DFT results

* OH-covered monoclinic HfO2(-111) (2.3 terminal OH nm⁻², 2.3 bridging OH nm⁻²), band of the bend of OH bonded to two Hf (the lower in wavenumber of 2 such; 2 modes per cell) at the reacting site before the step O-H* + MoOCl4 → O-MoOCl3* + HCl, 1.3 nm² cell: rev-vdW-DF2 (remark: not checked against measurements; other bonds also changed, which the equation doesn't show) infrared intensity per cell for polarization perpendicular to the surface 49 km/mol
* bare molybdenum (110) substrate, band of the skeletal bend at CH bonded to two C and O (mixed with the rock of CH3 bonded to C; one mode per cell) at the reacting site after the step AlMe2(OiPr) → AlMe(OiPr)* + Me*, 1.1 nm² cell: r2SCAN+rVV10 (remark: not checked against measurements; the product may have lower forms) infrared intensity per cell for polarization perpendicular to the surface 1.5 km/mol